Calculated properties

GaAs(100)-(2×2), ending in As-S pairs, recoil ejection of As from the surface, kick along the outward normal to the As atom, which has 2 As-Ga and 1 As-S bonds to the surface and is outermost, 1.28 nm² cell at 0 K, one trajectory after a recoil of 6.679 eV
functional: r2SCAN molecular dynamics
maximum restoring force F_max on As: 3.84 eV/Å
arsenic height increase Δh at peak force: 1.10 Å
angle between the flight direction and the surface normal as the As comes clear: 58 deg
E_kin,∥(As) on clearing the surface: 0.32 eV
E_kin of the slab at the instant the ejected As clears the surface: 0.81 eV
greatest atomic displacement in the substrate at the instant the recoiling As escapes: 1.27 Å